First-principles data

Within r2SCAN+rVV10, oxygen vacancy near the a-SiO2/a-InGaZnO4 interface (model 2) (5.4 Å into the amorphous SiO2 from interface 1, total charge 0, reaction: Si-Si + H2S → Si-SH + H-Si) (remark: one path at one site in one model; an end point may not be fully relaxed; more than one step, with one saddle converged; the path dips below its start; not checked against measurements) is found to have an Ea,fwd of 2.04 eV. The reaction HCl(g) → Cl(surface) + 1/2 H2(g) on initially bare Ni(111), after adsorbing 19.2 Cl per nm² (0.62 nm² cell) was studied in RPBE//r2SCAN+rVV10 (remark: r2SCAN+rVV10 missed its lab check; a lower structure may exist; a rebuilt layer, which a real surface needn't reach; its electronic state is in doubt), where its cumulative average reaction energy up to this coverage, starting from zero equals 0.09 eV. trisilylamine adsorbed on bare monoclinic ZrO2(-111) (not dissociated, surface concentration 0.75E14 cm-2) was studied in rev-vdW-DF2//r2SCAN+rVV10 (remark: not checked against measurements; at best metastable, as a reacted form is lower in r2SCAN+rVV10), where its adsorption energy (negative if bound) equals -1.26 eV. polar orthorhombic (Pca21) Hf0.25Zr0.75O2 with uncompensated vacancies on 4.69% of the O sites (stress-free, one quasi-random Zr24Hf8O61 cell, uniform polarization reversal with oxygen crossing the cation planes, through Pbcm) was studied in PBEsol (remark: the same calculation in r2SCAN+rVV10 missed its lab check; real films switch at far lower fields), where its theoretical intrinsic coercivity from the steepest slope of the polarization-reversal path, forward equals 12.9 MV/cm and its intrinsic coercive field from max. dE/dP along the path, backward switching equals 12.7 MV/cm. Within PBEsol, S substituting for Si at the coincidence interface of C54 TiSi2(001) with Ru(0001) (one solute per 0.79 nm² of interface, 1:3 commensurate surface cells, twist angle 29.9°, in-plane strains of 2% and 1.4% in Ru, axes chosen so that a < b < c) (remark: the same calculation in r2SCAN missed its lab check; an idealized interface, with no sites tried inside the Ru; the conductor would break within itself first) is found to have a change in Griffith work of interfacial separation per solute atom (Rice-Wang, negative if embrittling), solute on the TiSi2 fracture surface of -0.88 eV. Within transition-state theory on r2SCAN+rVV10, aniline adsorbed on NH-terminated TiN(111) (a full NH monolayer on the sites of the next N layer) (0.93 nm² supercell) (remark: not checked against measurements) is found to have an Arrhenius Ea for molecular desorption at 250 °C of 0.49 eV, a lg(A/s⁻¹) for desorption of the undissociated molecule, T = 250 °C of 16.4, a decadic logarithm of the molecular desorption rate constant in s⁻¹ at 150 °C of 10.5, a decadic logarithm of the molecular desorption rate constant in s⁻¹ at 250 °C of 11.7, a decadic logarithm of the molecular desorption rate constant in s⁻¹ at 350 °C of 12.4 and a decadic logarithm of the molecular desorption rate constant in s⁻¹ at 450 °C of 12.9. Within r2SCAN+rVV10, Sn:ZrO2, monoclinic P21/c, with Sn on 6.25% of cation sites and uncompensated V_O on 1.56% of O sites (stress-free, Zr30Sn2O63 SQS supercell, one configuration) is found to have an effective coordination number (ECN) of Sn of 5.5, an average first-shell bond length of Sn of 2.175 Å, an effective coordination number (ECN) of Zr of 6.6, an average first-shell bond length of Zr of 2.139 Å, an effective coordination number (ECN) of O of 3.4 and an average first-shell bond length of O of 2.140 Å. Within r2SCAN+rVV10, tricarbonyl(trimethylenemethane)ruthenium adsorbed on a full inhibitor layer of acetylacetone (enol) (bound by Hacac → C5H7O2* + ½ H2; 2.7 per nm²), less one molecule per cell, on W(110) (clean surface) (1.48 nm² supercell) is found to have a d_min(C_molecule–W_surface) of 2.12 Å, a height of the precursor Ru atom above the topmost heavy atom of the undisturbed layer of -0.9 Å and a Q_Bader(adsorbate) of -2.91 e. Within r2SCAN+rVV10, the reaction Ge-S + H2O → Ge-OH + H-S of one molecule with one Ge-S bond in amorphous GeS2 (at one 2.22 Å bond picked as typical, with the attacked Ge bonded to 4 S, and the leaving S to 2 Ge at an angle of 100° to the bond) (remark: not checked against measurements; a learned potential made the glass) is found to have a relative energy ΔE of the reactant complex (free gas + empty glass = 0) of -0.31 eV. The removal of one surface atom as PtI2(g) on initially bare Pt(111), after adsorbing 3.7 I per nm² (0.80 nm² cell) was studied in rev-vdW-DF2//r2SCAN+rVV10 (remark: not checked against measurements; an upper bound), where its minimum removal energy over the sites sampled, any ligands coming from the surface equals 5.95 eV. A Zn atom (bonded to 4 O at 1.87 to 2.19 Å) (the lower in coupling of 2 such) in amorphous InGaZnO4 (defect-free, quenched sample 2) was studied in r2SCAN with semicore states (remark: such values missed their lab check; a learned potential made the glass), where its C_Q (e²qQ/h) of ⁶⁷Zn equals -32.6 MHz. Within ωB97M-V//r2SCAN+rVV10, W(NtBu)2(NMe2)2 adsorbed on amorphous SiO2 with 4.1 OH per nm² (not dissociated, surface concentration 0.34E14 cm-2) (remark: the same calculation in r2SCAN+rVV10 missed its lab check; one small patch, and a learned potential made the glass; the surface is metastable, as it has a lower form) is found to have an adsorption energy (negative if bound) of -1.27 eV.